Calculated properties

1. PdNi2Ga (P4/mmm), +1.6% biaxial strain in the (110) plane, other dimensions held: DFT-r2SCAN magnetization M 0.24 μ_B/atom
2. V2B3 (Cmcm), +2% uniaxial strain along [100]: DFT-r2SCAN (remark: without LO-TO splitting) highest phonon wavenumber at q = 0 (without LO–TO splitting) 938 cm^-1
3. CaGaP (P4/nmm): DFT-PBEsol density of electronic states g(E) within roughly 0.2 eV on either side of the Fermi level 0.245 states/eV per atom, G_VRH 28.51 GPa, modulus of elasticity (Hill average) 70.89 GPa, second-order elastic constant C11 86.12 GPa, second-order elastic constant C12 42.31 GPa, second-order elastic constant C13 10.84 GPa
4. ScTaO4 (Cmc21): DFT-HSE06 calculated smallest direct gap 5.143 eV
5. LiSnF3 (R3m): DFT-HSE06 calculated smallest direct gap 5.139 eV
6. KNaTeBr2Cl4 (C2): DFT (LDA) electron band mass 1.06 m_e
7. ordered MgMnSn0.5Si0.25Ge0.25 (Imm2): DFT-HSE06 magnetization M 1.39 μ_B/atom
8. SrNiAuZn2 (Cmcm): DFT-PBEsol (remark: without LO-TO splitting) highest phonon wavenumber at q = 0 (without LO–TO splitting) 228 cm^-1
9. Mg2Zr3O8 (C2/m): DFT-PBEsol elastic Debye temperature θ_D 440.9 K
10. BaCa2MgO (P4/mmm): MACE-MPA-0 (machine-learned potential) G_VRH 16.13 GPa, modulus of elasticity (Hill average) 41.51 GPa, second-order elastic constant C11 42.26 GPa, second-order elastic constant C12 35.50 GPa, second-order elastic constant C13 20.24 GPa, second-order elastic constant C33 54.81 GPa
11. YPSe4 (P-1), at 1.5 GPa: rVV10 V/N 25.8 Å^3/atom
12. La2Ni2Al (Immm): DFT-PBEsol V/N 20.0 Å^3/atom
13. InAl3N3Sb (P3m1): DFT-r2SCAN (remark: without LO-TO splitting) highest phonon wavenumber at q = 0 (without LO–TO splitting) 781 cm^-1
14. Ga7P3As3Sb (R3m), +1.2% uniaxial strain along [0001]: OFR2 calculated band gap 0.00 eV
15. tetragonal perovskite SrHfO3, +1.5% biaxial strain in the (110) plane: PET-OMat-S (machine-learned potential) V/N 14.2 Å^3/atom
16. CdCu2O3 (Pmmn): MACE-MPA-0 (machine-learned potential) frequency of the highest optical mode at Γ in the computed cell 514.2 cm^-1
17. LuTi2InC (P4/mmm), on the lattice of ScTi2InC: DFT-r2SCAN average nearest-neighbor distance ⟨d_NN⟩ 2.329 angstrom, mean distance between the lutetium site and the 2 closest atoms 2.235 angstrom
18. Hf5Pt3 (P-4m2), +2% uniaxial strain along [001]: PET-MAD-S 1.6 (machine-learned potential) strain-induced change in total energy 4.868 meV/atom, σ_uniaxial (tensile > 0) 4.230 GPa
19. Zr5C (R-3m): DFT-r2SCAN second-order elastic constant C33 179.9 GPa, second-order elastic constant C44 23.87 GPa, Poisson's ratio from the Hill-averaged bulk and shear moduli 0.318, longitudinal wave velocity of the polycrystalline aggregate 5.012 km s⁻¹, isotropic aggregate V_S 2.590 km s⁻¹, elastic Debye temperature θ_D 315.3 K
20. ZrSnS2Te2 (P3m1), -0.75% uniaxial strain along [11-20]: HSE06+D3(BJ) calculated band gap 0.00 eV
21. SrBi2TiO6 (R3), at 4 GPa: r2SCAN+D3(BJ) (remark: without LO-TO splitting) highest phonon wavenumber at q = 0 (without LO–TO splitting) 660 cm^-1
22. Hf4RhPd (P4/mmm): PET-MAD-S 1.6 (machine-learned potential) (remark: without LO-TO splitting) highest phonon wavenumber at q = 0 (without LO–TO splitting) 163 cm^-1
23. CaZrP2O8 (P-3m1): MS-PBEl V/N 13.7 Å^3/atom
24. SnSiO4 (Cmmm): DFT-r2SCAN (remark: without LO-TO splitting) highest phonon wavenumber at q = 0 (without LO–TO splitting) 859 cm^-1
25. ordered LiTa0.5Nb0.5O3 (Amm2), -0.5% biaxial strain in the (001) plane: AM05 strain-induced change in total energy 0.363 meV/atom, mean in-plane stress σ_∥ (positive = tensile) -0.683 GPa
26. TiNiSi (P-62m): DFT-PBEsol incompressibility 188 GPa
27. Sr2AuSb (Fm-3m): DFT-PBEsol (remark: without LO-TO splitting) highest phonon wavenumber at q = 0 (without LO–TO splitting) 121 cm^-1
28. MgCd2S2Se (Imm2): DFT-r2SCAN formation energy from the elements -1.06 eV/atom
29. ordered BaHf0.5Ti0.5RhAs2 (C222): PET-OMAD-S (machine-learned potential) G_VRH 26.08 GPa, modulus of elasticity (Hill average) 69.38 GPa, Poisson's ratio from the Hill-averaged bulk and shear moduli 0.330, longitudinal wave velocity of the polycrystalline aggregate 3.683 km s⁻¹, isotropic aggregate V_S 1.854 km s⁻¹, elastic Debye temperature θ_D 220.8 K
30. Ti2GaN (R3m): PBEsol+SOC (remark: doubtful: it includes the strain energy of another functional's geometry) formation energy from the elements -1.33 eV/atom
31. W2MoSi2C5 (P3m1): DFT-PBEsol V/N 11.7 Å^3/atom
32. SrTiIrIn (F-43m): N12 (remark: doubtful) average high-frequency dielectric constant 34.07, orientationally averaged refractive index in the long-wavelength limit 5.837